First-principles data

r2SCAN meta-GGA predicts that Cu₄GeP₁₀ in R3m, #160 has an electrons per atom (filled shells, Cu 3d) of 9.7, a band centre from the valence band top (filled shells, Cu 3d) of -2.87 eV, an electrons per atom (filled shells, Ge 4s) of 1.7, a band centre from the valence band top (filled shells, Ge 4s) of -7.63 eV, an electrons per atom (filled shells, Ge 4p) of 2.3 and a band centre from the valence band top (filled shells, Ge 4p) of -3.36 eV.
r²SCAN+rVV10 gives Ag₂BaCl₆ in Immm, #71 a colour CIELAB (L*) of 53, a colour CIELAB (a*) of -6, a colour CIELAB (b*) of 14 and a colour CIELAB (C*) of 15.
r²SCAN+U predicts that V₅Ba₅O₁₄ in C2/m, #12 has an elastic constant (C11) of 163 GPa, an elastic constant (C12) of 73.9 GPa, an elastic constant (C13) of 54.1 GPa, an elastic constant (C22) of 146 GPa, an elastic constant (C23) of 56.9 GPa and an elastic constant (C33) of 204 GPa.
r²SCAN+rVV10 gives TiPu₂Rb₂Se₆ in C2/m, #12 a volume of 31.4 Å³ per atom.
r2SCAN meta-GGA predicts that SnPt₆Ba₂Ge in C2/m, #12 has a states at the Fermi level of 0.27 per eV per atom.
r2SCAN meta-GGA gives AuPd₆Sr₂Sb in C2/m, #12 a volume of 21.9 Å³ per atom.
r²SCAN+rVV10 predicts that CaAg₂K₂Cl₆ in C2/m, #12 has a field gradient Vzz (Ca) of 1.15 ×10²¹ V/m², a field gradient's asymmetry (Ca) of 0.88, a quadrupole coupling size (Ca) of 1.13 MHz and a highest NQR line (Ca) of 0.223 MHz.
r2SCAN meta-GGA predicts that Ga₄Au₃AgCa₂ in P4̄m2, #115 has a shear modulus of 23.2 GPa, a Young's modulus of 63.6 GPa, a Poisson ratio of 0.37, a density of 8.68 g/cm³, a hydrostatic bulk modulus of 81.0 GPa and a universal anisotropy index of 0.27.
r²SCAN+rVV10 shifted to the HSE06 gap predicts that AuAgK₂S₂ in C2/m, #12 has a refractive index at long wavelengths of 2.18, an electronic permittivity of 4.76, a refractive index at 589 nm of 2.30, a birefringence at long wavelengths of 0.367, a birefringence at 589 nm of 0.438 and a Abbe number of 13.
r2SCAN meta-GGA gives ZnPt₂Mg₈ in Immm, #71 a computed band gap with spin-orbit coupling of 0.00 eV.
r2SCAN meta-GGA predicts that Ga₃In₄ZnBa₂ in P4̄m2, #115 has a volume of 26.0 Å³ per atom.
r2SCAN meta-GGA predicts that Ba8PtAu2In in P2/m has a magnetisation of 0.009 T and a spin polarisation at Fermi level of 7 %.
r²SCAN+rVV10 gives ZnSrSb₂ in P4/nmm, #129 a mean interband ε2 from 800 to 2500 nm of 8.6.
r2SCAN meta-GGA predicts that ReYbSi₂O₇ in C2, #5 has an electron mass (along b) of 7.5 m_e and an electron mass (along a) of 13 m_e.
r2SCAN meta-GGA predicts that CrCu3Au12 in P4/mmm has a plasma frequency of 6.42 eV, a rms Fermi velocity of 9.12 ×10⁵ m/s, a resistivity times mean free path of 11.6 ×10⁻¹⁶ Ω m² and a spin polarisation of current of 10 %.
r2SCAN meta-GGA predicts that NiMgSc₂ in P4/mmm, #123 has a volume of 19.7 Å³ per atom.
HSE06 hybrid DFT gives CoICl in Pna2₁, #33 a sizes of the largest moments within atomic spheres (Co) of 2.56 μB.
r2SCAN meta-GGA gives VYCa₂O₆ in P2₁/c, #14 a bulk modulus of 157 GPa.
r2SCAN meta-GGA gives Pt₃RhW in C2/c, #15 a computed band gap with spin-orbit coupling of 0.00 eV.
r²SCAN+rVV10 predicts that C₁₆H₁₄N₂O₄S in P1̄, #2 has a nearest neighbours (H–N) of 1.02 Å, a nearest neighbours (C–H) of 1.08 Å, a nearest neighbours (C–O) of 1.21 Å, a nearest neighbours (C–C) of 1.38 Å, a nearest neighbours (C–N) of 1.39 Å and a nearest neighbours (O–S) of 1.44 Å.
r²SCAN+rVV10 gives Ca₂BaSe₃ in P3̄m1, #164 a mean Bader basin volume (Ba) of 27.0 Å³, a mean Bader basin volume (Ca) of 14.2 Å³ and a mean Bader basin volume (Se) of 39.5 Å³.
r²SCAN+rVV10 gives InScZnSe₃ in Cmcm, #63 an energy above hull of 64 meV/atom, a cohesive energy of 3.92 eV/atom and a density of 5.31 g/cm³.
HSE06 hybrid DFT predicts that AuSe₆Cl₂ in P1̄, #2 has a computed least direct gap of 1.15 eV.
r2SCAN meta-GGA predicts that TiNp₂Na₃S₆ in C2/m, #12 has an energy of formation of -1.79 eV per atom.